Simulation summary

DFT (PBE) run on GaInN2 (space group R-3m), (11-20) surface, 7.9 Å film finished: surface energy = 1.38 J/m2
DFT (PBE) run on AuLuSn, (110) film, thickness ≈ 7 Å, Hg substituted for the outermost Au finished: density of states within about 0.2 eV of the Fermi level = 0.554 states/eV per atom
HSE06@PBE run on AlCInTe (space group R3m), (11-20)-oriented surface, 7.7 Å thick film finished: theoretical smallest direct gap = 1.708 eV
MACE-MPA-0 (machine-learned potential) run on B2 MgRh, (110)-oriented surface, 4.4 Å thick film finished: surface energy = 1.39 J/m2
DFT (PBEsol) run on AgIn3Ni (space group P3m1), (11-20)-oriented surface, 4.6 Å thick film finished: density of states within about 0.2 eV of the Fermi level = 0.587 states/eV per atom
DFT (r2SCAN) run on tetragonal scheelite BVO (space group I41/a) finished: theoretical smallest direct gap = 2.469 eV
HSE06@PBE run on silica (space group I-4), germanium dopant on a silicon site (Ge_Si), 1 out of 12 finished: theoretical widest gap near the Fermi level = 7.145 eV, theoretical gap between filled and empty levels = 7.145 eV; vs observed: undoped SiO2 (amorphous, fused silica): band gap 9.0 eV (298 K)
r²SCAN+rVV10 run on Cu3Pt (space group C2/m), (010)-oriented surface, 5.4 Å thick film (remark: doubtful: it includes the strain energy of another functional's geometry) finished: surface energy = 2.17 J/m2
DFT (PBEsol) run on CeCu2SiGe (space group I4mm), (100) surface, 4.1 Å film finished: work function = 3.98 eV
MACE-MPA-0 (machine-learned potential) run on AlGa2InO6 (space group R3) finished: elastic constant C44 = 72.32 GPa, highest zone-centre vibration of the computed cell = 644.2 cm⁻¹, energy of mixing from In3AlO6 and Ga3AlO6 in the R3 structure = 14.95 meV/atom, Poisson's ratio (Hill average) = 0.307, longitudinal speed of sound in a polycrystal = 7.013 km/s, transverse speed of sound in a polycrystal = 3.704 km/s
revPBE run on Cl2KNa (space group R-3m), (11-20)-oriented surface, 8.5 Å thick film finished: theoretical smallest direct gap = 4.390 eV
DFT (LDA) run on Ge3N4 (space group P31c), neutral N vacancy (site 2 of 4), 28-atom cell, Ge-rich (remark: doubtful: it includes the strain energy of another functional's geometry) finished: formation energy = 2.66 eV